Computed values

## MgHgCd2Se4 (space group I-42m)
r2SCAN with spin–orbit coupling results
remark: The undoped crystal's own electrons and holes change the coefficient by 10 μV/K or more up to 10¹⁸ per cm³ at 900 K, and the second set's often at heavier doping and lower temperature too. Those values hang on the gap, and on giving electrons and holes the same relaxation time. r2SCAN usually makes a gap too narrow. HSE06 gives these bands a gap of 1.50 eV
σ/τ at zero doping and T = 600 K: 0.00015 ×10¹⁸ per Ω m s
σ/τ at zero doping and T = 900 K: 0.0087 ×10¹⁸ per Ω m s

## hexagonal Cu1 Pb1 Tm1 (space group P6<sub>3</sub>mc)
r2SCAN with spin–orbit coupling results
remark: The undoped crystal's own electrons and holes change the coefficient by 10 μV/K or more up to 10²⁰ per cm³ at 300 K, up to 10²¹ at 600 K and up to 10²¹ at 900 K, and the second set's often at heavier doping and lower temperature too. Those values, of which some even have their sign reversed, hang on the overlap, and on giving electrons and holes the same relaxation time. r2SCAN can close a real gap. In the DFT code and without spin-orbit coupling, HSE06 gives these bands no gap
300 K intrinsic carrier concentration: 4.8e+20 cm⁻³
600 K intrinsic carrier concentration: 5.1e+20 cm⁻³
900 K intrinsic carrier concentration: 5.6e+20 cm⁻³

## orthorhombic SrAl<sub>2</sub>O<sub>4</sub> (strontium monoaluminate) (space group Ama2)
DFT (r2SCAN) results
remark: has imaginary modes
high-frequency dielectric constant ε<sub>∞</sub>: 2.75
index of refraction: 1.66
birefringence magnitude: 0.007
sub-gap reflectivity R: 0.061
electronic polarizability: 8.49 Å³ per formula unit
highest polar LO phonon frequency: 949 cm-1
experiment: SrAl2O4 (P21): refractive index = 1.649 (at 589 nm, least principal value)

## monoclinic Na2 Se3 Zr1 (space group C2/m)
DFT (r2SCAN) results
high-frequency dielectric constant ε<sub>∞</sub>: 6.51
ionic dielectric constant: 13.2
index of refraction: 2.55
birefringence magnitude: 0.438
sub-gap reflectivity R: 0.191
electronic polarizability: 22.2 Å³ per formula unit

## orthorhombic In1 Sb1 Se3 (space group Cmc2<sub>1</sub>)
r2SCAN+rVV10 and r2SCAN results
average longitudinal optical (LO) phonon energy: 21 meV

## monoclinic HfS<sub>3</sub> (hafnium trisulphide) (space group P2<sub>1</sub>/m), T = 600 K
r2SCAN+rVV10 results
third- to second-order force ratio F<sub>3</sub>/F<sub>2</sub> in percent at classical thermal displacements: 23
percentage of the inverse lifetime of heat-carrying phonons due to four-phonon collisions: 15
percent of lattice heat conduction due to interband phonon tunneling: 2

## orthorhombic As1 Cd1 P1 Sn1 (space group I2<sub>1</sub>2<sub>1</sub>2<sub>1</sub>), conduction electrons
HSE06 with spin–orbit coupling results
highest power factor normalised by the relaxation time at room temperature: 0.91 ×10¹⁰ W/(m K² s)
highest power factor normalised by the relaxation time at 600 K: 2.5 ×10¹⁰ W/(m K² s)
highest power factor normalised by the relaxation time at 900 K: 4.9 ×10¹⁰ W/(m K² s)

## tetragonal double perovskite strontium zinc tungstate, conduction electrons
r2SCAN with spin–orbit coupling results
thermoelectric power at 900 K and a carrier density of 1e+18 cm⁻³: -831 μV/K
thermoelectric power at 900 K and a carrier density of 1e+19 cm⁻³: -633 μV/K
thermoelectric power at 900 K and a carrier density of 1e+20 cm⁻³: -435 μV/K
thermoelectric power at 900 K and a carrier density of 1e+21 cm⁻³: -238 μV/K

## monoclinic Mn1 P1 S4 (space group C2/m)
r2SCAN+rVV10 results
first moment of the normalized manganese partial phonon density of states: 257 cm-1
first moment of the normalized phosphorus partial phonon density of states: 289 cm-1
first moment of the normalized sulfur partial phonon density of states: 268 cm-1

## tetragonal Mo7 Nb1 (space group P4/mmm)
DFT (r2SCAN) results
electrical resistivity along the a axis at room temperature: 6.8 uOhm cm
electrical resistivity along the c axis at room temperature: 6.8 uOhm cm

## CuAlTeSe (space group Cc), at 600 K
DFT (r2SCAN) results
lattice thermal conductivity along the a axis within a single 100 nm grain: 1.7 W/m·K
lattice thermal conductivity along the b axis within a single 100 nm grain: 1.6 W/m·K
lattice contribution to the thermal conductivity along c within one grain of size 100 nm: 1.8 W/m·K

## La3SbO4Cl4 (space group Pmm2), at 300 K
DFT (r2SCAN) results
50% thermal conductivity accumulation frequency: 59 cm-1
90% thermal conductivity accumulation frequency: 339 cm-1

## α-zirconium monosilicide
DFT (r2SCAN) results
ħω_p: 2.8 eV
r.m.s. band velocity at the Fermi level: 0.50 ×10⁶ m/s
spin-summed density of states at the Fermi energy: 0.22 per eV per atom
λ<sub>ep</sub>: 0.15
transport e-ph coupling strength (λ<sub>tr</sub>): 0.15
energy below which phonons contribute 50% of the transport coupling constant λ<sub>tr</sub>: 23 meV

## monoclinic Fe(NH<sub>3</sub>)<sub>2</sub>C<sub>2</sub>O<sub>4</sub> (space group C2/c)
r2SCAN+U+rVV10 results
maximum phonon frequency: 3498 cm-1
highest long-wavelength LO phonon frequency ω<sub>LO</sub>: 3498 cm-1
average phonon frequency: 1032 cm-1
Debye characteristic temperature from the first moment of the phonon spectrum: 1980 K
maximum phonon gap: 1646 cm-1
phonon zero-point energy E<sub>ZP</sub>: 192.0 meV per atom

## tetragonal B1 Ge1 Li1 O4 (space group I-4), conduction electrons
r2SCAN with spin–orbit coupling results
thermoelectric power at room temperature and a carrier density of 1e+18 cm⁻³: -424 μV/K
thermoelectric power at room temperature and a carrier density of 1e+19 cm⁻³: -232 μV/K
thermoelectric power at room temperature and a carrier density of 1e+20 cm⁻³: -79 μV/K

## SrCa3Si2 (space group Pmc21)
DFT (r2SCAN) results
single-axis rms displacement u<sub>rms</sub> (Sr, 0 K): 0.047 Å
single-axis rms displacement u<sub>rms</sub> (Ca, 0 K): 0.057 Å
single-axis rms displacement u<sub>rms</sub> (Si, 0 K): 0.058 Å